r2SCAN+U run on CrF4Sr [I4/mcm] finished: spin polarisation of a current along its best direction = 0.0 %, largest altermagnetic splitting = 0.00 eV, mean altermagnetic splitting = 0.000 eV, lead of the best altermagnetic order over the best other = -2.1 meV per magnetic atom